DFT results

Within DFT-r2SCAN, Nd₂SiO₄Se [Pbcm] is found to have a mean electron effective mass of 1.40 m_e.
Within r2SCAN+rVV10, C15H11N3O3 [Cc] is found to have a mean electron effective mass of 12.00 m_e.
PaNaSe₂S [Cmcm] was studied in r2SCAN+rVV10, where its mean electron effective mass equals 9.40 m_e.
Sr₃SbAs [P2₁/c] was studied in r2SCAN+rVV10, where its mean electron effective mass equals 0.26 m_e.
Within r2SCAN+rVV10, C₃₀H₄₆ [P1̄] is found to have a mean electron effective mass of 14.00 m_e.
Within DFT-r2SCAN, potassium rhodium iridium sulfide (K₄Rh₃IrS₈) [R3̄m] is found to have a mean electron effective mass of 0.51 m_e.
Within r2SCAN+U+rVV10, thallium indium titanium bromide (TlIn₂TiBr₆) [P1̄] is found to have a mean electron effective mass of 3.60 m_e.
Within r2SCAN+rVV10, ZnK₂Po₂ [Ibam] is found to have a mean electron effective mass of 0.17 m_e.
Within DFT-r2SCAN, SrEuO₂H₂Br₂ [Cm] is found to have a mean electron effective mass of 0.38 m_e.
Ca2MgF6 [P42/mnm] was studied in DFT-r2SCAN, where its mean electron effective mass equals 0.60 m_e.
Within DFT-r2SCAN, potassium aluminum chromium oxide (KAlCr₂O₈) [P3̄m1] is found to have a mean electron effective mass of 6.00 m_e.
Within DFT-r2SCAN, KB₃H₈ [P2₁/m] is found to have a mean electron effective mass of 1.50 m_e.
sodium bismuth scandium telluride (Na₃Bi₂ScTe₆) [C2/m] was studied in r2SCAN+rVV10, where its mean electron effective mass equals 0.82 m_e.
C₁₁H₁₁NO₃ [P1̄] was studied in r2SCAN+rVV10, where its mean electron effective mass equals 3.40 m_e.
Within DFT-r2SCAN, potassium tantalum vanadium oxide (KTaV₂O₈) [Pnma] is found to have a mean electron effective mass of 3.30 m_e.
mercury beryllium sulfide (Hg₃BeS₄) [I4̄2m] was studied in DFT-r2SCAN, where its mean electron effective mass equals 0.12 m_e.